Computed values

Calculations on the (001) surface plane of ordered Ge0.5Si0.5O2 in P21/c (slab thickness = 4.7 Å) with r²SCAN (remark: doubtful: it includes the strain energy of another functional's geometry) yield a surface energy of 0.91 J/m2. Experimentally, SiC (hexagonal, P63mc) has a mean surface energy of 3 J/m². With PBE, we obtain for the (10-10) surface plane of carborundum (SiC) in P63/mmc (slab thickness = 7.5 Å) a surface energy of 2.92 J/m2. With MACE-MPA-0 (machine-learned potential), we obtain for the (100) surface plane of lanthanum copper oxysulfide (LaCuOS) in P4/nmm (slab thickness = 8.0 Å) a surface energy of 0.70 J/m2. Calculations on the (001) surface of Ni3Sn4 in C2/m (15.0 Å film) with r²SCAN (remark: doubtful: it includes the strain energy of another functional's geometry) yield a surface energy of 0.98 J/m2. Calculations on the (11-20) surface of ScGaN2 in P3m1 (8.4 Å film) with LDA (remark: doubtful: it includes the strain energy of another functional's geometry) yield a surface energy of 1.60 J/m2. Calculations on the (110) surface plane of VFeCoAl in F-43m (slab thickness = 5.9 Å) with SevenNet-l3i5 (machine-learned potential) yield a surface energy of 2.06 J/m2. In the lab, InP (F-43m) shows a surface energy of 0.86 J/m² (single crystal, (110) face, indentation bend fracture). With PBEsol, we obtain for the (110) surface plane of rocksalt indium monophosphide (slab thickness = 3.9 Å) a surface energy of 0.61 J/m2. With PET-OMat-S (machine-learned potential), we obtain for the (11-20) surface of Sn2Si3C4Ge in P3m1 (6.9 Å film) a surface energy of 1.13 J/m2. With WC, we obtain for the (11-20) surface plane of ScCu2InO4 in P-3m1 (slab thickness = 8.1 Å) (remark: doubtful: it includes the strain energy of another functional's geometry) a surface energy of 1.13 J/m2. With PBEsol, we obtain for the (110) surface of Mo6C5 in C2/m (13.2 Å film) a surface energy of 2.12 J/m2. Calculations on the (100) surface plane of CoNiCu in Imm2 (slab thickness = 6.2 Å) with PET-OMat-S (machine-learned potential) yield a surface energy of 2.19 J/m2. Calculations on the (100) surface plane of Sr2HfRuO6 in I4/m (slab thickness = 8.5 Å) with PBE yield a surface energy of 1.15 J/m2. With PBEsol, we obtain for the (10-10) surface plane of Pb5Sb in R32 (slab thickness = 3.4 Å) a surface energy of 0.49 J/m2. With PBE, we obtain for the (010) surface plane of H-lanthanum orthoborate in P21/m (slab thickness = 10.3 Å) a surface energy of 0.96 J/m2. With MACE-MPA-0+D3(BJ) (machine-learned potential), we obtain for the (11-20) surface plane of Li2TaNbO6 in R-3 (slab thickness = 5.2 Å) a surface energy of 1.14 J/m2. Calculations on the (100) surface plane of FeCoB2 in Pmn21 (slab thickness = 9.0 Å) with PET-OMat-S (machine-learned potential) yield a surface energy of 2.98 J/m2.